Calculated properties

According to GGA-PBEsol, a single Au adatom on monolayer h-BN under 1.5% of biaxial tension (remark: the same calculation in r2SCAN+rVV10 missed its lab check on metal adatoms) has an Ead, free-atom reference (negative for exothermic adsorption) of -0.444 eV.
At the GGA-PBEsol level, a single W adatom on Ru(0001) with Zn in a quarter of its top layer (remark: the same calculation in r2SCAN+rVV10 missed its lab check on metal adatoms; the added element's arrangement is assumed) shows an Ead, free-atom reference (negative for exothermic adsorption) of -7.825 eV.
At the RPBE level, a single C adatom on Rh(110) (remark: not checked against measurements) shows an Ead, free-atom reference (negative for exothermic adsorption) of -7.231 eV.
According to r²SCAN+rVV10, an isolated Pd adatom on Zr(0001) (remark: this method missed its lab check on metal adatoms; the slab's magnetism may be an artefact) has an Ead, free-atom reference (negative for exothermic adsorption) of -5.220 eV.
At the GGA-PBEsol level, a single W adatom on Mo(110) with Au in a quarter of its top layer (remark: the same calculation in r2SCAN+rVV10 missed its lab check on metal adatoms; the adatom is metastable, as it's lower once it enters or rearranges the surface; the added element's arrangement is assumed) shows an Ead, free-atom reference (negative for exothermic adsorption) of -7.366 eV.
At the rev-vdW-DF2 level, a lone Pd adatom on an octahedrally coordinated (1T) PtSe₂ monolayer (remark: the same calculation in r2SCAN+rVV10 missed its lab check on metal adatoms) shows an Ead, free-atom reference (negative for exothermic adsorption) of -2.457 eV.
At the r²SCAN+rVV10 level, a single Co adatom on Al(111) with Cu in a quarter of its top layer (remark: this method missed its lab check on metal adatoms; a lower site may have been missed; the adatom is metastable, as it's lower once it enters or rearranges the surface; functionals disagree on its spin; the added element's arrangement is assumed) shows an Ead, free-atom reference (negative for exothermic adsorption) of -3.005 eV.
At the GGA-PBEsol level, one Cu adatom on strained Au(111) (εxx = εyy = +1.5%) (remark: the same calculation in r2SCAN+rVV10 missed its lab check on metal adatoms) shows an Ead, free-atom reference (negative for exothermic adsorption) of -3.093 eV.
At the RPBE level, isolated Ag(ads) on biaxially strained Pt(111) (ε = −1.5%, compressive) (remark: the same calculation in r2SCAN+rVV10 missed its lab check on metal adatoms) shows an Ead, free-atom reference (negative for exothermic adsorption) of -2.057 eV.
At the RPBE level, an isolated Si adatom on Nb(110) (remark: not checked against measurements) shows an Ead, free-atom reference (negative for exothermic adsorption) of -4.680 eV.
According to r²SCAN+rVV10, a single Co adatom on Cu(111) covered by one pseudomorphic Pd layer (remark: this method missed its lab check on metal adatoms; a lower site may have been missed; the adatom is metastable, as it's lower once it enters or rearranges the surface; the adatom is partly embedded, or the surface buckles under it; the added element's arrangement is assumed) has an Ead, free-atom reference (negative for exothermic adsorption) of -3.438 eV.
According to RPBE, a single Al adatom on Ir(111) under 3% of biaxial tension (remark: the same calculation in r2SCAN+rVV10 missed its lab check on metal adatoms) has an Ead, free-atom reference (negative for exothermic adsorption) of -4.278 eV.
At the RPBE level, a single Ta adatom on bare TiC(100) (remark: the same calculation in r2SCAN+rVV10 missed its lab check on metal adatoms) shows an Ead, free-atom reference (negative for exothermic adsorption) of -4.955 eV.
According to rev-vdW-DF2, an isolated Pb adatom on graphene (remark: the same calculation in r2SCAN+rVV10 missed its lab check on metal adatoms) has an Ead, free-atom reference (negative for exothermic adsorption) of -0.493 eV.
At the RPBE level, an isolated Sb adatom on Zn(0001) (remark: not checked against measurements) shows an Ead, free-atom reference (negative for exothermic adsorption) of -1.944 eV.
At the r²SCAN+rVV10 level, an isolated Re adatom on Ni(111) (remark: this method missed its lab check on metal adatoms; functionals disagree on its spin) shows an Ead, free-atom reference (negative for exothermic adsorption) of -4.354 eV.
According to rev-vdW-DF2, a single Hf adatom on bare CoSi2(111), ending in a Si-Co-Si trilayer (remark: the same calculation in r2SCAN+rVV10 missed its lab check on metal adatoms) has an Ead, free-atom reference (negative for exothermic adsorption) of -7.272 eV.
At the GGA-PBEsol level, an isolated B adatom on Pd(111) (remark: not checked against measurements) shows an Ead, free-atom reference (negative for exothermic adsorption) of -6.991 eV.
At the GGA-PBEsol level, a single Ga adatom on clean AlN(101̄0) (remark: the same calculation in r2SCAN+rVV10 missed its lab check on metal adatoms) shows an Ead, free-atom reference (negative for exothermic adsorption) of -2.290 eV.
According to rev-vdW-DF2, a single V adatom on clean GaN(101̄0) (remark: the same calculation in r2SCAN+rVV10 missed its lab check on metal adatoms; the adatom is metastable, as it's lower once it enters or rearranges the surface; functionals disagree on its spin) has an Ead, free-atom reference (negative for exothermic adsorption) of -3.893 eV.
According to GGA-PBEsol, a single adatom of V on a one-layer-thick MoSe₂ sheet (remark: the same calculation in r2SCAN+rVV10 missed its lab check on metal adatoms; a closer site of lower spin may have been missed) has an Ead, free-atom reference (negative for exothermic adsorption) of -2.419 eV.
At the r²SCAN+rVV10 level, isolated Au(ads) on biaxially strained Co(0001) (ε = −1.5%, compressive) (remark: this method missed its lab check on metal adatoms) shows an Ead, free-atom reference (negative for exothermic adsorption) of -3.574 eV.
According to GGA-PBEsol, an isolated Al adatom on Ag(100) (remark: the same calculation in r2SCAN+rVV10 missed its lab check on metal adatoms) has an Ead, free-atom reference (negative for exothermic adsorption) of -3.468 eV.
According to HSE06+D3(BJ)//r²SCAN+rVV10, a single adatom of Zr on a one-layer-thick MoTe₂ sheet (remark: the same calculation in r2SCAN+rVV10 missed its lab check on metal adatoms) has an Ead, free-atom reference (negative for exothermic adsorption) of -2.686 eV.
At the GGA-PBEsol level, an isolated Ni adatom on V(110) (remark: the same calculation in r2SCAN+rVV10 missed its lab check on metal adatoms) shows an Ead, free-atom reference (negative for exothermic adsorption) of -5.422 eV.
At the GGA-PBEsol level, a single Si adatom on Si(100)-(2×1), with one H on each dimer atom (remark: not checked against measurements; the adatom is metastable, as it's lower once it enters or rearranges the surface; it has partly or wholly broken a bond of the surface) shows an Ead, free-atom reference (negative for exothermic adsorption) of -3.109 eV.
At the GGA-PBEsol level, a single Pt adatom on clean InAs(110) (remark: the same calculation in r2SCAN+rVV10 missed its lab check on metal adatoms; the adatom is metastable, as it's lower once it enters or rearranges the surface) shows an Ead, free-atom reference (negative for exothermic adsorption) of -5.425 eV.
At the rev-vdW-DF2 level, a single Na adatom on bare monoclinic ZrO2(-111) (remark: the same calculation in r2SCAN+rVV10 missed its lab check on metal adatoms) shows an Ead, free-atom reference (negative for exothermic adsorption) of -0.888 eV.
At the rev-vdW-DF2 level, an isolated Co atom adsorbed on the bare (101̄0) facet of wurtzite ZnO (remark: the same calculation in r2SCAN+rVV10 missed its lab check on metal adatoms; functionals disagree on its spin) shows an Ead, free-atom reference (negative for exothermic adsorption) of -2.584 eV.
At the rev-vdW-DF2 level, a single S adatom on monolayer WSe2 (remark: not checked against measurements) shows an Ead, free-atom reference (negative for exothermic adsorption) of -1.735 eV.
According to HSE06+D3(BJ)//r²SCAN+rVV10, a single Pb adatom on clean InP(110) (remark: the same calculation in r2SCAN+rVV10 missed its lab check on metal adatoms) has an Ead, free-atom reference (negative for exothermic adsorption) of -2.694 eV.
At the GGA-PBEsol level, an isolated W adatom on Mg(0001) (remark: the same calculation in r2SCAN+rVV10 missed its lab check on metal adatoms; the adatom is metastable, as it's lower once it enters or rearranges the surface) shows an Ead, free-atom reference (negative for exothermic adsorption) of -2.781 eV.